DFT results

Crystal  System  Theory  Remark  Result
interstitial H near the interface of Al2O3 on GaN(0001)  5.1 Å into the GaN from interface 2, the N face, (000-1), of GaN against Al2O3, bonded to 1 N at charge +1, bonded to 3 Ga at charge -1  r2SCAN  one site in one model; the same calculation in HSE06 missed its lab check  E(+1/-1) − EV, with EV of GaN 2.32 eV
oxygen vacancy near the SiO2/GaN(1-100) interface  1.4 Å into the amorphous SiO2 from interface 2, at a site bonded to 2 Si  HSE06  one site in one model; this method missed its lab check  E(+2/0) − EV, with EV of GaN 1.60 eV; CTL (+2/0) depth below the GaN CBM 1.61 eV; thermodynamic transition level ε(+2/0) relative to the valence band maximum of amorphous SiO2 2.82 eV; conduction band minimum of amorphous SiO2 minus the (+2/0) charge transition level 4.65 eV